crystal  symmetry  case  functional  remark  result
Ba2Ag2S2Se  C2/m  -1.5% biaxial strain in the (001) plane  DFT-HSE06  -  lowest optical phonon at the zone centre (negative if imaginary) 47.61 cm⁻¹
PbIrF6  R-3  -  HISS  doubtful: it relaxed to a cell whose proportions differ from the given one's by over 8%  net moment 0.1 μB/atom